First-principles data

When diffusion of the pair of substitutional S and a vacancy on Ru sites along the Σ3 (112)[1-10] symmetric tilt grain boundary in CsCl-type RuAl is calculated with RPBE (remark: not checked against measurements; the defect's lowest form includes an antisite, and might come apart), the energy change on moving the defect from bulk RuAl to the boundary (negative if energetically favourable) is -0.70 eV.